With DFT (r2SCAN), we obtain for Ag substituting for Cu in delafossite YCuO2 in R-3m (1 in 7) a substitution energy E_sub of 0.5 eV.
Calculations on CsYSnCl6 (11-20) in P312 (3.6 Å thick layer) with DFT-PBEsol yield a surface energy γ of 0.2 J/m².
With hybrid DFT (HSE06), we obtain for a neutral Al vacancy (V_Al) in Hf2AlSi2 in Immm (30 atoms/cell) a DOS within ~0.4 eV of EF of 0.289 states/eV per atom.
With DFT-PBEsol, we obtain for RhCu (100) in I41/amd (11.1 Å thick layer) a DOS within ~0.2 eV of EF of 1.284 states/eV per atom.
Calculations on Ca substituting for Sn (Ca_Sn) (site 2 of 2) in SnS2 in R-3m (1 out of 12) with r2SCAN+D3(BJ) (remark: doubtful: the cell, or its vacuum, may be too small for this result) yield a max. atomic spin moment ms of 0.489 μB.
With DFT-PBEsol, we obtain for a neutral Al vacancy (V_Al) (4-fold site) in theta-Al2O3 in C2/m (30 atoms/cell) a calculated largest Eg near the Fermi energy of 4.336 eV and a calculated HOMO-LUMO gap of 0.124 eV. When undoped Al2O3 (θ, C2/m) is measured, the band gap is 7.4 eV.
With SOGGA, we obtain for a neutral O interstitial defect (O_i) in In7GaAs6Sb2 in Pm (32-atom host supercell, chemical potentials taken from the elemental phases) (remark: doubtful: it includes the strain energy of another functional's geometry) a defect formation enthalpy ΔHf of -1.3 eV.
Calculations on Ti substituting for Zr (site 4 of 4) in Zr4VCN4 in Cm (1 in 12) with hybrid DFT (HSE06) yield a substitution energy E_sub of 0.3 eV.